Simulation summary

Compound; Space group; System; Functional; Remark; Result
wurtzite gallium(III) nitride; P6₃mc, no. 186; defect pair of a P-for-N substitution and a H interstitial, net spin moment: 1 μB for charge 0, 0 μB for charge -1, metastable defect configuration for charge -1; HISS + one-dimensional multiphonon theory with HSE06 coupling; "one charge is never the lowest (negative U); such values missed their lab check badly, and real capture can be far faster"; direct multiphonon capture cross-section at 300 K (electron capture at charge 0) 1.9e-14 cm²
antimony interstitial in amorphous WSi₂; -; starting positions at the largest voids, after relaxation, mean over sites; PBEsol on r²SCAN geometries; "not checked against measurements; a learned potential made the glass"; solution energy (against bulk Sb) 1.26 eV
O-site F in amorphous In-Ga mixed oxide ([In]:[Ga] = 1:5); -; in place of an O atom that had three Ga nearest neighbors at 1.85, 1.85 and 1.89 Å; HSE; "a learned potential made the glass; not checked against measurements; one site in one model; includes a lasting rearrangement of the glass"; Fermi level, counted upwards from the conduction band minimum, at which the ion takes two electrons and parts into a neutral O vacancy and a distant ion (charge +1) 0.23 eV
rutile-structured GeO₂ (110) surface without adsorbates; -; etch step CHF3(g) → CHF2 (on 1 O) + F (on 1 Ge) (CHF3 breaking its C-F bond), 1.07 nm² supercell; transition-state theory on RPBE//r²SCAN+rVV10; "not checked against measurements; a lower path may exist; sensitive to the slab's thickness"; "log10 of the rate of crossing the barrier in s⁻¹ (from the gas at 1 Torr, per free site, 25 °C) -24.9; log10 of the rate of crossing the barrier in s⁻¹ (from the gas at 1 Torr, per free site, 250 °C) -13.7; log10 of the rate of crossing the barrier in s⁻¹ (from the gas at 1 Torr, per free site, 600 °C) -7.6"
amorphous In-Zn oxide (In:Zn = 1:2); -; O atom (bonded to 1 In and 3 Zn at 1.96 to 2.16 Å), defect-free, quenched sample 4; r²SCAN with semicore states; "such values missed their lab check; a learned potential made the glass"; quadrupole coupling C_Q of ¹⁷O -1.67 MHz
interstitial F in amorphous In-Zn oxide (In:Zn = 5:1); -; mean over sites; HSE06 + transition-state theory with r²SCAN prefactors; "a learned potential made the glass; not checked against measurements; a lower hop is often missed; one hop doesn't show how mobile it is"; "log10 of the lowest-barrier hop's rate per second (charge -1, F moves to another place, at 100 °C) -0.5; log10 of the lowest-barrier hop's rate per second (charge -1, F moves to another place, at 250 °C) 3.3; log10 of the lowest-barrier hop's rate per second (charge -1, F moves to another place, at 400 °C) 5.5"
gas-phase dissociative electron attachment e⁻ + ZrH(vinyl)3 → ZrH(vinyl)2⁻ (rearranged) + C2H3; -; -; r²SCAN-D4//ωB97X-D3(BJ); "not checked against measurements; a ground state's spin is unsure"; thermochemical threshold energy at 0 K 2.65 eV
an O vacancy with added H and F near the interface of amorphous HfO2 on amorphous InGaZnO4; -; 0.0 Å into the amorphous HfO2 from interface 1; HSE; "one site in one model; includes a wider rearrangement of the stack; a lower structure may be missing; not checked against measurements"; "binding energy (positive if bound) relative to a free H atom and a free F atom (charge +2 before and after) 7.51 eV; binding energy (positive if bound) relative to a free H atom and a free F atom (Fermi level at the VBM of amorphous InGaZnO4) 7.51 eV; binding energy (positive if bound) relative to a free H atom and a free F atom (Fermi level at mid-gap of amorphous InGaZnO4) 7.51 eV; binding energy (positive if bound) relative to a free H atom and a free F atom (Fermi level at the CBM of amorphous InGaZnO4) 7.51 eV"
F/a-HfO₂ at 6.7 F atoms nm⁻²; -; "surface Hf atom (bonded to 7 O, and to F of the adsorbate; 4.5 Å below the adsorbate-free surface's top heavy atom) beside reacted ClF3 (split into ClF2 (on Hf) and F (on Hf)), surface concentration Γ = 0.84 nm⁻²"; r²SCAN ΔSCF on r²SCAN+rVV10 geometries; "its lab check passed, but had no case like this; one small patch, and a learned potential made the glass; the surface is metastable, as it has a lower form; other products may be lower; less sure for a transition metal in a compound"; "core-level Hf 4f7/2 binding-energy shift (relative to the substrate's own line) 0.15 eV; initial-state part of the Hf 4f7/2 shift (relative to the substrate's own line) 0.10 eV; final-state (screening) part of the Hf 4f7/2 shift (relative to the substrate's own line) 0.05 eV"
amorphous ternary oxide containing indium and zinc in a mole ratio of 1 to 5; -; "Zn atom (bonded to 4 O; 1.90 Å from the defect) at an O vacancy holding one H (charge +1; as H on metal; the missing O was bonded to 4 Zn; nearest metals Zn at 1.9 Å, Zn at 2.0 Å, Zn at 2.1 Å, Zn at 3.1 Å and Zn at 3.1 Å)"; r²SCAN; "not checked against measurements; a learned potential made the glass; without the cell's charged background, about 0.2 eV higher per unit of positive charge; with the core hole its sign may differ"; "initial-state Zn 1s binding-energy shift (relative to its element's mean in the defect-free film) 0.30 eV; initial-state Zn 1s binding-energy shift (relative to the same atom without the defect) -0.03 eV"
H/Si(100)-(2×1) (1 H per dimer atom) + HCl (5.1 nm⁻²); -; recoil ejection of SiH3 from the surface, 4.047 eV of recoil energy imparted along the outward normal to the entire SiH₃ moiety, attached via 1 Si–Si bond with its Si lying 2.39 Å beneath the topmost atom, 1.18 nm² simulation cell, 0 K, single run; r²SCAN molecular dynamics; -; "magnetic moment within the SiH3's atomic spheres (at 10.43 fs) 0.00 μB; magnetic moment within the SiH3's atomic spheres (at 23.01 fs) 0.00 μB; magnetic moment within the SiH3's atomic spheres (at 38.41 fs) 0.00 μB; magnetic moment within the SiH3's atomic spheres (at 62.61 fs) 0.19 μB; magnetic moment within the SiH3's atomic spheres (at 97.7 fs) 0.27 μB; magnetic moment within the SiH3's atomic spheres (at 147.89 fs) 0.32 μB"
amorphous ternary oxide containing indium and gallium in a mole ratio of 1 to 2; -; "Ga atom (with a share of the trapped electrons; neighbours O at 1.90, 1.90 and 1.91 Å; nearest metal Ga at 2.39 Å; 2.25 Å from the defect) at an O vacancy holding one H (charge -1; as H on metal; the missing O was bonded to 3 Ga; nearest metals Ga at 1.9 Å, Ga at 2.2 Å, Ga at 2.5 Å, Ga at 2.5 Å and Ga at 2.9 Å)"; r²SCAN; "not checked against measurements; a learned potential made the glass; metals trap two of the electrons, and in HSE06 such forms are almost never as stable as charge +1; includes a lasting rearrangement of the glass; without the cell's charged background, about 0.2 eV higher per unit of positive charge; with the core hole its sign may differ"; "initial-state Ga 1s binding-energy shift (relative to its element's mean in the defect-free film) -0.25 eV; initial-state Ga 1s binding-energy shift (relative to the same atom without the defect) -0.68 eV"
tetragonal P42/nmc ZrO₂ co-doped with Sc on 3.12% of cation sites and H on 1.56% of anion sites; -; zero external stress, random alloy modelled by one Zr₃₁ScO₆₃H SQS; r²SCAN+rVV10; this method missed its lab check; energy relative to the polar Pca21 phase 27.0 meV per formula unit
Zn substituting for Al at the Σ5 (310)[001] symmetric tilt grain boundary in L1_2-Al₃Sc; -; solute concentration at the boundary of 1 atom/1.06 nm²; r²SCAN; not checked against measurements; "Rice-Wang change in the work of separation per solute atom (negative if embrittling) (solute at its most stable site on either fracture surface) 0.13 eV; change in the work of separation per area (solute at its most stable site on either fracture surface) 0.02 J/m²; free-surface segregation energy from a substitutional site in bulk Al3Sc (negative if bound) (solute at its most stable site on either fracture surface) -0.14 eV"
the gas-phase ion-pair formation e⁻ + Ga(NH2)(NHtBu)2 → Ga(NH2)(NHtBu)⁻ + NHtBu⁺ (rearranged) + e⁻; -; -; ωB97M-V//ωB97X-D3(BJ); not checked against measurements; thermochemical threshold energy at 0 K 6.90 eV
4H-silicon carbide; -; defect pair of an Al-for-Si substitution and an O-for-C substitution, 4H polytype, charge +1, on the Si site with 4 C at 1.88 to 1.89 Å and the C site with 4 Si at 1.88 to 1.90 Å, atom: O with 3 Si at 1.95 to 1.97 Å and 1 Al at 2.07 Å, part of the defect; r²SCAN; -; Bader charge of O (ground state) -1.70 e
I-doped In₂O₃ (Ia-3, 4.8×10²⁰ cm⁻³, 1.04% of O sites substituted); -; periodic dopants in the neutral charge state, lattice vectors of the r2SCAN-relaxed undoped host, spin-orbit effects omitted; LAK on r²SCAN geometries; not checked against measurements; number of free electrons per dopant 1
the reaction N2O* → NO* + N* on Ru(0001) precovered with 2.5 acac per nm²; -; 1.59 nm² cell, acac: acetylacetonate; RPBE//rev-vdW-DF2; "the clean surface's value is doubtful; the clean surface's cell may differ in width; the top lies below the separated reactants or products"; energy of the transition state less that on the clean surface, both relative to the gas -0.08 eV
monoclinic zirconium dioxide; P2₁/c, no. 14; Pt-for-Zr substitution, overall spin moment 0 μB when the defect charge is 0, 1 μB when it is -1; DD-r²SCAN; one charge is never the lowest (negative U); "transition level above valence band (0/-1) 3.62 eV; transition level below conduction band (0/-1) 2.39 eV"
beta-gallium(III) oxide; -; defect pair of a Fe-for-Ga substitution and a Zr-for-Ga substitution, charge +1, spin 5/2, on the Ga site with 6 O at a mean 2.00 Å and the Ga site with 6 O at a mean 2.00 Å, about C1 symmetry, nucleus: O with 2 Ga at 1.84 to 1.95 Å and 1 Fe at 1.92 Å, 1.92 Å from the atom with the most spin; PBEsol on HSE06 geometries; -; "isotropic ¹⁷O hyperfine coupling a -13.7 MHz; axial ¹⁷O hyperfine coupling b (A∥ = a + 2b) -2.16 MHz; quadrupole coupling eQVzz/h of ¹⁷O 3.71 MHz; net spin on the atom (in its Voronoi cell) 0.203 electrons"
β-Si3N4(0001) with 6.0 OH and 6.0 NH per nm²; -; "band of the antisymmetric C-H stretch of CH3 bonded to N (the higher in wavenumber of 2 such; 3 modes per cell) at the reacting site after the step O-H* + Hf(NMe2)4 → O-Hf(NMe2)3* + HNMe2, 1.5 nm² cell"; rev-vdW-DF2; "such values missed their lab check in r2SCAN+rVV10; the product may have lower forms"; harmonic wavenumber (intensity-weighted mean) 3010 cm-1
zircon-type hafnium orthosilicate; -; defect pair of an Al-for-Si substitution and a Ti-for-Hf substitution, charge 0, spin 1/2, about Cs symmetry, nucleus: O with 1 Si at 1.63 Å and 2 Hf at 2.11 to 2.29 Å, 2.85 Å from the atom with the most spin, mean of 2 alike; HSE; -; "principal ¹⁷O hyperfine value (smallest in size) 0.38 MHz; principal ¹⁷O hyperfine value (middle in size) 0.47 MHz; principal ¹⁷O hyperfine value (largest in size) -10.5 MHz; core-polarization part of the isotropic ¹⁷O hyperfine coupling 2.77 MHz"
IGZO; P2/m, no. 10; defect pair of a Mg-for-Zn substitution and a missing In atom, ordered cation arrangement, at the In site with 6 O nearest neighbours, mean distance 2.19 Å, net magnetization 1 μB in charge state 0 and 2 μB in charge state -1, metastable structure in charge state 0; HSE; "the same atoms are lower as another defect; may be a broken-symmetry spin state; the pair isn't bound at some charges; depends on the cell's size; such energies were too low in their lab check"; "vertical emission energy if radiative (electron capture at charge 0) 2.05 eV; vertical photoionization energy (hole release from charge 0) 0.97 eV"
Al₃Pt₂; P3̄m1, no. 164; free-standing 1.18 nm diameter [2-1-10] nanowire, wire stoichiometry Al₁₇Pt₁₂, 29 atoms in the 1D unit cell; PBEsol on rescaled r²SCAN geometries; "not checked against measurements; partly reconstructed from the ideal cut"; "excess energy over the bulk crystal (0 K, surplus atoms referred to Pt metal) 0.620 eV/atom; excess energy per nominal surface area (0 K, surplus atoms referred to Pt metal) 1.85 J/m²"